DFT results

Compound & Space group & Case & Method & Remark & Result \\
\hline
Sr₃OsO₆ & P-1, triclinic & neutral vacancy on the oxygen sublattice (site 2 of 3), supercell size: 30 atoms, reference: pure elements & r2SCAN meta-GGA & - & E_form 2.8 eV \\
ordered Cs₂CaCl₂I₁.₅Br₀.₅ & Amm2, orthorhombic & - & PBE0 & - & calculated band gap 6.0 eV \\
(100)-oriented ordered In₀.₈Ga₀.₂P₀.₈As₀.₂ surface & Imm2, orthorhombic & d_slab = 4.1 Å & TM & - & calculated band gap 1.4 eV \\
MgHfO₃ & R-3, rhombohedral & - & mTASK & - & calculated band gap 6.9 eV \\
OsRuP4 & P2/m & - & r2SCAN meta-GGA & - & shortest interatomic distance d_min 2.240 Å \\
MgCd2Sn3O6 & P1 & In substituting for Cd (site 1 of 2), 1 in 4 & optB88-vdW & doubtful: it includes the strain energy of another functional's geometry & energy of substitution 0.5 eV \\
(101)-oriented Ti₃RuZn₂ surface & P4/mmm, tetragonal & d_slab = 8.8 Å & DFT (PBEsol) & - & calculated band gap 0.0 eV \\
VMo & Fd-3m & (110) surface, 12.9 Å film & r²SCAN+D3(BJ)-ATM & - & DOS near E_F (about ±0.2 eV) 0.941 states/eV per atom \\
ordered In₀.₇₅Ga₀.₂₅S & P2/m, monoclinic & substitutional tellurium impurity at the sulfur site (site 1 of 4), 1 in every 16 substituted & HSE06 hybrid DFT & doubtful: it includes the strain energy of another functional's geometry & energy of substitution 0.7 eV \\
(100)-oriented Ba₃Al₄ surface & Immm, orthorhombic & d_slab = 11.4 Å & DFT (PBEsol) & - & surface energy 0.7 J/m² \\
CdZn3STe3 & Pmm2 & neutral Te vacancy (next to 2 Cd and 2 Zn), 32-atom cell, from the pure elements & r2SCAN meta-GGA & - & E_form 2.1 eV \\
(110)-oriented MoAs₂ surface & C2/m, monoclinic & d_slab = 12.1 Å & r2SCAN meta-GGA & - & DOS near E_F (about ±0.2 eV) 0.553 states/eV per atom \\
ordered VSe₀.₂₅S₀.₇₅ & Pm, monoclinic & - & r2SCAN meta-GGA & - & average distance between S and its 6 nearest neighbours 2.441 Å; average distance between Se and its 6 nearest neighbours 2.524 Å \\
ordered GeS₀.₂₅Se₀.₇₅ & Pm, monoclinic & substitutional iodine impurity at the sulfur site (site 1 of 2), 1 in every 4 substituted & DFT-LDA & doubtful: it includes the strain energy of another functional's geometry & energy of substitution 0.7 eV \\
(010)-oriented SnTaNbO₆ surface & Cm, monoclinic & d_slab = 5.8 Å & HSE06 hybrid DFT & - & calculated band gap 4.0 eV \\
CdHg₂S₃ & Cmc2₁, orthorhombic & - & MS1 & doubtful: it includes the strain energy of another functional's geometry & ΔE_f -0.3 eV per atom \\
Hf₃AlN₂ & P6₃/mmc, hexagonal & substitutional zinc impurity at the aluminum site, 1 in every 8 substituted & r²SCAN+SOC & doubtful: it includes the strain energy of another functional's geometry & energy of substitution 0.9 eV \\
Cu4Hg2Si2Te3S5 & Pm & - & PET-MAD-S 1.6+D3(BJ) (machine-learned potential) & - & shear sound speed (polycrystalline) 1.908 km s⁻¹; θ_D from the mean sound velocity 228.0 K \\
(101)-oriented CaTaIr surface & P4/nmm, tetragonal & d_slab = 3.7 Å & DFT (PBEsol) & - & calculated band gap 0.0 eV \\
Eu₂Co₃RuSi₄ & C222, orthorhombic & - & DFT (PBEsol) & - & magnetization M 1.4 μB/atom \\
(11-20)-oriented CoAl surface & P3m1, trigonal & d_slab = 5.3 Å & r2SCAN meta-GGA & - & surface energy 1.7 J/m² \\
Ga4As3Bi & C2 & In substituting for Ga (next to 2 As and 2 Bi), 1 in 24 & HSE06 hybrid DFT & doubtful: it includes the strain energy of another functional's geometry & energy of substitution 0.5 eV \\
(101)-oriented Ta₄VMn₅ surface & P4/mmm, tetragonal & d_slab = 11.7 Å & r2SCAN meta-GGA & - & surface energy 3.7 J/m² \\
ordered Hf₂.₅Ti₀.₅Si₂ & P4/m, tetragonal & - & DFT (PBEsol) & - & average volume per atom 17 Å3/atom \\